| crystal | space group | case | theory | remark | result |
|---|---|---|---|---|---|
| F3 Ga1 Rb1 | P1̄, triclinic | - | r2SCAN meta-GGA | - | cell volume per atom 18.9 Å^3/atom |
| Ba2CaSnSe2S2 | P2/m | - | PET-MAD-S 1.6 (machine-learned potential) | doubtful: the cell and its end members may not have kept one structure | alloy formation enthalpy from the P2/m parent compounds Ba₂CaSnSe₄ and Ba₂CaSnS₄ 13.13 meV atom⁻¹ |
| AgIn3As2Se2 | P-4m2 | - | DFT (PBEsol) | without LO-TO splitting | highest phonon wavenumber at q = 0 (without LO–TO splitting) 219 cm⁻¹ |
| Hf2NbRh6Zn3 | Immm | -2.25% uniaxial strain along [010] | HSEsol | - | cell volume per atom 14.5 Å^3/atom |
| Ba4 Cl4 I1 Sb1 | Cm, monoclinic | uniaxial strain ∥ [010]: +1.5%, transverse dimensions constant | r2SCAN meta-GGA | - | average nearest-neighbor distance ⟨d_NN⟩ 3.214 Å; minimum first-shell distance around Ba 3.064 Å; first-shell Ba bond distance (max.) 3.801 Å |
| ordered Mg₀.₅Zn₀.₅I | P6₃/mmc, hexagonal | - | DFT (PBEsol) | - | directionally averaged hole effective mass (harmonic mean) 1.084 mₑ; C11 28.86 GPa; C12 7.13 GPa; C13 0.36 GPa; C33 8.76 GPa |
| Ga2 In2 P3 Sb1 | Cmm2, orthorhombic | - | r2SCAN+rVV10 | - | average electron effective mass 0.08 mₑ |
| ordered Sc₀.₇₅Ga₀.₂₅N | Pmmm, orthorhombic | - | HSE06 hybrid DFT | - | calculated band-gap energy 1.58 eV |